Calculated properties

According to B3LYP-D4/C-PCM with 12 explicit outer waters, [Ce(OH)3(H2O)3] in water (octahedral, S = 1/2) has an average Ce–OH bond length of 2.345 Å, a Ce–water bond distance (avg.) of 2.634 Å, a hydrogen-bond number NHB (donor: solute, acceptor: outer waters) of 7 and a number of H-bonds accepted from outer-shell waters of 6.